DFT (r2SCAN) predicts that ScPdPtCu (F-43m) has an unscreened Drude plasma energy of 4.98 eV, a lowest plasmon excitation energy of 11.95 eV, a plasmonic figure of merit −ε′/ε″ at 633 nm of 0.35, a solar absorptance at zero transmittance of 37 %, a VLT (10 nm film) of 32 % and a mean interband ε″ (800–2500 nm) of 40.
r2SCAN+U gives Ti₄CO₅ (C2/m) an unscreened Drude plasma energy of 2.56 eV, a lowest of the three principal unscreened plasma energies of 1.04 eV, a lowest plasmon excitation energy of 12.36 eV, a solar absorptance at zero transmittance of 66 %, a VLT (10 nm film) of 74 % and a width of the energy range where the principal components of Re ε differ in sign of 0.22 eV.
DFT (r2SCAN) gives Zn₄PtPd₃ (Pmmm) an unscreened Drude plasma energy of 6.82 eV, a lowest of the three principal unscreened plasma energies of 5.99 eV, a lowest plasmon excitation energy of 18.15 eV, a plasmonic figure of merit −ε′/ε″ at 633 nm of 0.62, a solar absorptance at zero transmittance of 31 % and a VLT (10 nm film) of 38 %.
DFT (r2SCAN) predicts that FeZrSi₂ (Pnma) has an unscreened Drude plasma energy of 1.88 eV, a lowest of the three principal unscreened plasma energies of 0.97 eV, a lowest plasmon excitation energy of 19.76 eV, a solar absorptance at zero transmittance of 47 %, a VLT (10 nm film) of 17 % and a width of the energy range where the principal components of Re ε differ in sign of 0.00 eV.
DFT (r2SCAN) predicts that GaPt₃Ca₂Si₄ (P4̄m2) has an unscreened Drude plasma energy of 5.27 eV, a lowest of the three principal unscreened plasma energies of 3.81 eV, a lowest plasmon excitation energy of 16.94 eV, a plasmonic figure of merit −ε′/ε″ at 633 nm of 0.56, a solar absorptance at zero transmittance of 39 % and a VLT (10 nm film) of 39 %.
DFT (r2SCAN) predicts that La3AgN3 (P4/mmm) has an unscreened Drude plasma energy of 3.04 eV, a lowest of the three principal unscreened plasma energies of 2.17 eV, a lowest plasmon excitation energy of 1.47 eV, an optical transparency window width ΔE above the plasmon of 0.25 eV, a solar absorptance at zero transmittance of 68 % and a VLT (10 nm film) of 66 %.
DFT (r2SCAN) predicts that NbScBiO₆ (P4₂nm) has an unscreened Drude plasma energy of 1.99 eV, a lowest of the three principal unscreened plasma energies of 1.24 eV, a lowest plasmon excitation energy of 1.08 eV, an optical transparency window width ΔE above the plasmon of 0.52 eV, a solar absorptance at zero transmittance of 75 % and a VLT (10 nm film) of 68 %.
DFT (r2SCAN) gives Sc₆P₂Te₃Se (C2/m) an unscreened Drude plasma energy of 2.40 eV, a lowest of the three principal unscreened plasma energies of 1.62 eV, a lowest plasmon excitation energy of 17.33 eV, a solar absorptance at zero transmittance of 59 %, a VLT (10 nm film) of 51 % and a width of the energy range where the principal components of Re ε differ in sign of 0.49 eV.
DFT (r2SCAN) predicts that Ag5Ga4 (Immm) has an unscreened Drude plasma energy of 6.89 eV, a lowest of the three principal unscreened plasma energies of 5.92 eV, a lowest plasmon excitation energy of 10.33 eV, a plasmonic figure of merit −ε′/ε″ at 633 nm of 1.4, a solar absorptance at zero transmittance of 19 % and a VLT (10 nm film) of 18 %.
DFT (r2SCAN) gives Hf4Ti3 (P63/m) an unscreened Drude plasma energy of 2.77 eV, a lowest of the three principal unscreened plasma energies of 2.47 eV, a lowest plasmon excitation energy of 9.66 eV, a solar absorptance at zero transmittance of 41 %, a VLT (10 nm film) of 18 % and a width of the energy range where the principal components of Re ε differ in sign of 0.00 eV.
DFT (r2SCAN) predicts that Ni₃Sc₂Si₅ (Ibam) has an unscreened Drude plasma energy of 3.21 eV, a lowest of the three principal unscreened plasma energies of 2.70 eV, a lowest plasmon excitation energy of 18.29 eV, a solar absorptance at zero transmittance of 44 %, a VLT (10 nm film) of 24 % and a width of the energy range where the principal components of Re ε differ in sign of 0.00 eV.
DFT (r2SCAN) predicts that TaFeIrZn (F-43m) has an unscreened Drude plasma energy of 2.08 eV, a lowest plasmon excitation energy of 16.26 eV, a solar absorptance at zero transmittance of 47 %, a VLT (10 nm film) of 25 % and a mean interband ε″ (800–2500 nm) of 37.